Formula	System	Functional	Remark	Electronic density of states D(EF) in cation layer 1 [per eV per cation]	Electronic density of states D(EF) in cation layer 2 [per eV per cation]	Electronic density of states D(EF) in cation layer 3 [per eV per cation]	Electronic density of states D(EF) in cation layer 4 [per eV per cation]	Electronic density of states D(EF) in cation layer 5 [per eV per cation]	Electronic density of states D(EF) in cation layer 6 [per eV per cation]
a shorted capacitor of polar (Pca21) Hf0.5Zr0.5O2 (001) between Mo(110) electrodes	8 cation planes thick, ordered alloy, bcc Mo strained to fit the film, abrupt single-domain model, polarization counted from cubic fluorite, polarized from bottom to top, with one O vacancy in the outermost layer at the bottom interface, one per 79 Å², neutral cell, planes counted from the interface that the polarization points away from	r2SCAN+rVV10	not checked against measurements	0.11	0.0069	0.00039	3.3e-05	5.2e-05	0.00067
capacitor at V = 0 (film: wurtzite AlN (0001), both electrodes: IrO2 (100) with O termination)	8 cation planes thick, rutile IrO2 strained to fit the film, single domain, planes counted from the interface that the polarization points away from	r2SCAN+rVV10	not checked against measurements; an electrode reconstructed; an interface reacted	0.0089	0.00060	9.2e-05	1.3e-05	2.3e-05	0.00020
a shorted capacitor of wurtzite Al0.67Sc0.33N (0001) between Al(111) electrodes	8 cation planes thick, ordered alloy with zigzag chains of the rarer cation, fcc Al strained to fit the film, abrupt single-domain model, with 1/3 H added for each outermost cation at its top interface, polarized toward the top interface, planes counted from the interface that the polarization points away from	r2SCAN+rVV10	not checked against measurements; an electrode reconstructed	0.023	0.0031	0.00046	0.00010	0.00011	0.00058
shorted MIM structure with ruthenium-terminated RuAl(001) plates and a (001)-oriented P4mm KNbO3 insulator	17 cation layers, NbO2-terminated, CsCl-type RuAl strained to match the film, abrupt interfaces, single domain, layers numbered from the interface the polarization points away from	r2SCAN+rVV10	not checked against measurements; the electrode is strained by up to 5.8%	0.10	0.0043	0.0067	0.00013	0.00076	1.1e-05
ferroelectric o-phase (Pca21) Hf0.5Zr0.5O2 (001) layer between two grounded W (110) contacts	8 cation planes thick, ordered alloy, bcc W strained to fit the film, abrupt single-domain model, polarization counted from cubic fluorite, planes counted from the interface that the polarization points away from	r2SCAN+rVV10	not checked against measurements	0.10	0.0052	0.00027	2.1e-05	5.2e-05	0.00062
capacitor at V = 0 (film: wurtzite AlN (0001), both electrodes: NiAl (001) with Al termination)	ferroelectric thickness 8 cation layers, mismatch strain applied to CsCl-type NiAl, abrupt junctions, one domain, layer 1 next to the electrode that P points away from	r2SCAN+rVV10	not checked against measurements; the electrode is strained by up to 6.0%	0.0048	0.00044	3.9e-05	9e-06	5.3e-05	0.00024
ferroelectric o-phase (Pca21) Hf0.5Zr0.5O2 (111) layer between two grounded Ru (0001) contacts	6 cation planes thick, ordered alloy, hcp Ru strained to fit the film, abrupt single-domain model, polarization counted from cubic fluorite, with Si in place of all the outermost cations at its top interface, polarized away from the top interface, planes counted from the interface that the polarization points away from	r2SCAN+rVV10	not checked against measurements; the film became distorted at an interface	0.0062	0.00077	4.5e-05	0.00031	0.0060	0.12
tetragonal PbZr0.5Ti0.5O3(001) thin film (space group P4mm) with platinum (001) top and bottom electrodes shorted together	17 cation planes thick, ending in (Zr,Ti)O2, ordered alloy, fcc Pt strained to fit the film, abrupt single-domain model, planes counted from the interface that the polarization points away from	r2SCAN+rVV10	not checked against measurements	0.034	0.0028	0.00073	3.9e-05	1.3e-05	9.9e-07
FE PbTiO3 (tetragonal, P4mm, (001) orientation) contacted on both sides by TiN(001) electrodes shorted together	17 cation planes thick, ending in PbO, rock-salt TiN strained to fit the film, abrupt single-domain model, planes counted from the interface that the polarization points away from	r2SCAN+rVV10	not checked against measurements; the electrode is strained by up to 8.1%	0.095	0.49	0.0090	0.34	0.0027	0.20
capacitor at V = 0 (film: wurtzite AlN (0001), both electrodes: CoSi2 (001) with Co termination)	8 cation planes thick, fluorite-type CoSi2 strained to fit the film, abrupt single-domain model, planes counted from the interface that the polarization points away from	r2SCAN+rVV10	not checked against measurements; an electrode reconstructed	0.0044	0.00044	6e-05	1e-05	3.1e-05	0.00029
tetragonal PbTiO3(001) thin film (space group P4mm) with platinum (001) top and bottom electrodes shorted together	9 cation planes thick, ending in TiO2, fcc Pt strained to fit the film, abrupt single-domain model, planes counted from the interface that the polarization points away from	r2SCAN+rVV10	not checked against measurements	0.069	0.0062	0.0040	0.00019	0.0012	0.00071
capacitor at V = 0 (film: wurtzite GaN (0001), both electrodes: NbN (111) with Nb termination)	8 cation planes thick, rock-salt NbN strained to fit the film, single domain, planes counted from the interface that the polarization points away from	r2SCAN+rVV10	not checked against measurements; an interface reacted	0.027	0.0024	0.00049	0.00016	0.00076	0.0037
FE KNbO3 (tetragonal, P4mm, (001) orientation) contacted on both sides by TiN(001) electrodes shorted together	17 cation planes thick, ending in NbO2, rock-salt TiN strained to fit the film, abrupt single-domain model, planes counted from the interface that the polarization points away from	r2SCAN+rVV10	not checked against measurements; the electrode is strained by up to 6.0%	0.31	0.0040	0.38	0.0042	0.24	0.0031
tetragonal (P4mm) BaTiO3(001) sandwiched between SrO-terminated SrRuO3(001) electrodes under short-circuit conditions	17 cation planes thick, ending in TiO2, cubic perovskite SrRuO3 strained to fit the film, abrupt single-domain model, with Zr in place of all the outermost cations at its top interface, polarized toward the top interface, planes counted from the interface that the polarization points away from	r2SCAN+rVV10	not checked against measurements	0.041	0.0016	0.0012	3.4e-05	4.9e-05	1e-06
wurtzite Al0.67Sc0.33N(0001) film sandwiched between two Pt(111) electrodes under short-circuit boundary conditions	8 cation planes thick, ordered alloy with zigzag chains of the rarer cation, fcc Pt strained to fit the film, abrupt single-domain model, with Si in place of all the outermost cations at its top interface, polarized away from the top interface, planes counted from the interface that the polarization points away from	r2SCAN+rVV10	not checked against measurements	0.013	0.0028	0.00019	6.2e-05	0.00034	0.00077
IrAl(110)/Pca2_1-Hf0.5Zr0.5O2(001)/IrAl(110) heterostructure under short-circuit boundary conditions	8 cation planes thick, ordered alloy, CsCl-type IrAl strained to fit the film, abrupt single-domain model, polarization counted from cubic fluorite, polarized from bottom to top, with one O vacancy in the outermost layer at the bottom interface, one per 79 Å², neutral cell, planes counted from the interface that the polarization points away from	r2SCAN+rVV10	not checked against measurements	0.058	0.0020	0.00014	1e-05	2.2e-05	0.00029